Computed values

We ran r²SCAN+rVV10 on Y in place of Hf paired with a vacancy of O at the 180° domain wall on (100) in polar orthorhombic (Pca21) HfO2 (with the tetragonal pattern reversed and the polar layers in register, charge +1, defect at (0, 0, 0) and (-0.25, -0.25, -0.25) of the non-polar parent's cell, 3-fold O site, one defect per 51 Å² of wall, wall moving with oxygen crossing the cation plane) (remark: not checked against measurements) and found that its barrier for the same area of wall without the defect is 0.097 eV.